First-principles data

With PBE0@PBE, we obtain for hexagonal ordered AlSe0.5S0.5 in P-6m2, no. 187 (at a pressure of 1 GPa) a computed smallest direct gap of 3.723 eV. With HSE06@PBE, we obtain for LiCaN in Pnma a computed smallest direct gap of 2.548 eV. With TPSS, we obtain for tetragonal ordered PbHf0.5Ti0.5O3 in P4mm, no. 99 (+1.6% biaxial strain parallel to (110)) a computed smallest direct gap of 2.789 eV. Calculations on tetragonal BaFeCO2 in P4/mmm, no. 123 with SevenNet-0 (machine-learned potential) yield a volume of 13.3 Å³ per atom. With revPBE, we obtain for trigonal ordered Sc0.5Al0.5BN2 in P3m1, no. 156 (at the lattice parameters of GaAlB2N4) a computed smallest direct gap of 2.000 eV. Calculations on MgDy3Ni3 in Pnma with PBE yield an energy of formation of -0.40 eV per atom. Calculations on rhombohedral AlB3N4 in R3m, no. 160 (at a pressure of 4.5 GPa) with PBE (remark: doubtful) yield a hole mass (harmonic mean over directions) of 0.920 m_e. Calculations on rhombohedral Li2TiMoO6 in R3, no. 146 (at the lattice parameters of Li2HfMoO6) with PBE yield a static permittivity of 30.9.